Calculated properties

Task: estimate the HSE06 result for the Si(Ga)–C(O) center in β-Ga2O3 [C2/m] (charge 0, spin 1/2, on the Ga site with 4 O at a mean 1.84 Å and the O site with 3 Ga at a mean 1.87 Å, about C1 symmetry, nucleus: O with 3 Ga at 1.85 to 1.94 Å, 2.97 Å from the atom with the most spin).
Answer: spin-up minus spin-down p occupation in the atom's PAW sphere 0.019 electrons

Task: estimate the HSE06 result for the H(i)–N(O) center in alpha-quartz GeO2 [P3_121] (charge +1, spin 1/2, about C1 symmetry, nucleus: O with 2 Ge at 1.73 to 1.75 Å, 2.77 Å from the atom with the most spin).
Answer: spin-up minus spin-down p occupation in the atom's PAW sphere 0.021 electrons

Task: estimate the HSE06 result for the F(i)–Ba(Hf) center in monoclinic HfO2 (charge 0, spin 1/2, about C1 symmetry, nucleus: O with 3 Hf at 2.05 to 2.16 Å and 1 O at 2.33 Å, 2.33 Å from the atom with the most spin) (remark: a lower, rearranged state exists).
Answer: spin-up minus spin-down p occupation in the atom's PAW sphere 0.161 electrons

Task: estimate the HSE06 result for vanadium (V, which isn't a vacancy) on Zr's site in monoclinic ZrO2 [P21/c] (charge 0, spin 1/2, about C1 symmetry, nucleus: O with 1 V at 1.87 Å and 2 Zr at 2.09 to 2.18 Å, 1.87 Å from the atom with the most spin).
Answer: spin-up minus spin-down p occupation in the atom's PAW sphere 0.002 electrons

Q: What does HSE06 give for the Be(C)–B(C) center in cubic diamond (C) (charge 0, spin 1/2, about Cs symmetry, nucleus: Be with 3 C at 1.60 to 1.68 Å and 1 B at 2.03 Å, part of the defect, 1.68 Å from the atom with the most spin) (remark: probably depends on the cell's size)?
A: The spin-up minus spin-down p occupation in the atom's PAW sphere is 0.088 electrons.

Q: What does HSE06 give for the Re(Mg) defect in MgO (charge +2, spin 3/2, about Oh symmetry, nucleus: O with 1 Re at 2.04 Å and 5 Mg at 2.15 to 2.22 Å, 2.04 Å from the atom with the most spin, mean of 6 alike)?
A: The spin-up minus spin-down p occupation in the atom's PAW sphere is 0.060 electrons.

Task: estimate the HSE06 result for the La(Hf)–F(O) center in ZrHfO4 [Pc] (polar orthorhombic phase, Hf and Zr in alternate (001) planes, charge +1, spin 1/2, on the O site with 1 Hf and 2 Zr at a mean 2.11 Å, about C1 symmetry, nucleus: O with 1 O at 2.07 Å, 2 Hf at 2.20 to 2.25 Å and 2 Zr at 2.21 to 2.35 Å, 2.07 Å from the atom with the most spin) (remark: a lower, rearranged state exists).
Answer: spin-up minus spin-down p occupation in the atom's PAW sphere 0.351 electrons

Q: What does HSE06 give for C on N's site next to Mg on B's site in BN [F-43m] (charge +1, spin 1/2, about C1 symmetry, nucleus: N with 3 B at 1.52 to 1.53 Å and 1 Mg at 1.93 Å, with the most spin) (remark: probably depends on the cell's size)?
A: The spin-up minus spin-down p occupation in the atom's PAW sphere is 0.287 electrons.

Task: estimate the HSE06 result for the Zn(Al)–C(Al) center in α-Al2O3 [R-3c] (charge -1, spin 1/2, about C1 symmetry, nucleus: O with 1 C at 1.40 Å and 3 Al at 1.97 to 2.12 Å, 1.4 Å from the atom with the most spin).
Answer: spin-up minus spin-down p occupation in the atom's PAW sphere 0.036 electrons

Task: estimate the HSE06 result for Li on Zn's site next to Zn on Ga's site in InGaZnO4 [P2/m] (Ga and Zn ordered in rows, charge -1, spin 1/2, about C1 symmetry, nucleus: O with 1 Li at 1.95 Å and 3 In at 2.12 to 2.14 Å, 2.81 Å from the atom with the most spin).
Answer: spin-up minus spin-down p occupation in the atom's PAW sphere 0.026 electrons

Q: What does HSE06 give for the N(O)–Al(Y) center in cubic Y2O3 [Ia-3] (charge 0, spin 1/2, on the Y site with 6 O at a mean 2.28 Å, about C1 symmetry, nucleus: O with 1 Al at 1.85 Å and 3 Y at 2.33 to 2.41 Å, 2.9 Å from the atom with the most spin)?
A: The spin-up minus spin-down p occupation in the atom's PAW sphere is 0.015 electrons.

Q: What does HSE06 give for the Pd(Si) defect in beta-Si3N4 [P6_3/m] (charge +1, spin 1/2, about Cs symmetry, nucleus: N with 3 Si at 1.71 to 1.73 Å, 4.39 Å from the atom with the most spin)?
A: The spin-up minus spin-down p occupation in the atom's PAW sphere is 0.023 electrons.

Q: What does HSE06 give for the N(i)–Y(Al) center in AlN (charge +1, spin 1, about C1 symmetry, nucleus: N with 1 N at 1.25 Å, 2 Al at 1.81 to 2.30 Å and 1 Y at 2.31 Å, part of the defect and with the most spin)?
A: The spin-up minus spin-down p occupation in the atom's PAW sphere is 0.622 electrons.

Q: What does HSE06 give for the Cu(i)–Sn(Si) center in quartz (SiO2) [P3_221] (charge +2, spin 1/2, about C1 symmetry, nucleus: O with 1 Si at 1.67 Å, 1 Cu at 1.87 Å and 1 Sn at 2.00 Å, 1.87 Å from the atom with the most spin)?
A: The spin-up minus spin-down p occupation in the atom's PAW sphere is 0.049 electrons.

Q: What does HSE06 give for the F(i)–Mg(Ga) center in GaN (charge -1, spin 1/2, about Cs symmetry, nucleus: N with 3 Ga at 1.89 to 1.95 Å, with the most spin)?
A: The spin-up minus spin-down p occupation in the atom's PAW sphere is 0.537 electrons.

Task: estimate the HSE06 result for the Zn(Sn) defect in rutile SnO2 [P4_2/mnm] (charge +1, spin 3/2, about Cs symmetry, nucleus: O with 2 Sn at 2.18 to 2.19 Å and 1 Zn at 2.28 Å, 2.88 Å from the atom with the most spin) (remark: a lower, rearranged state exists).
Answer: spin-up minus spin-down p occupation in the atom's PAW sphere 0.736 electrons

Q: What does HSE06 give for the Ge(Hf) defect in hafnon (HfSiO4) (charge +1, spin 1/2, about C1 symmetry, nucleus: O with 1 Si at 1.61 Å and 2 Hf at 2.11 to 2.24 Å, 2.61 Å from the atom with the most spin)?
A: The spin-up minus spin-down p occupation in the atom's PAW sphere is 0.039 electrons.